Simulation summary

* the Σ9 (771)/(-5-57)[1-10] asymmetric tilt grain boundary in rock-salt MgO: DFT (PBEsol) (remark: not checked against measurements) ideal work of separation 2.56 J m-2
* symmetrical tilt grain boundary (10-16)[1-210] in hcp titanium: DFT (r2SCAN) (remark: not checked against measurements; r2SCAN puts another bulk phase lower) ideal work of separation 3.41 J m-2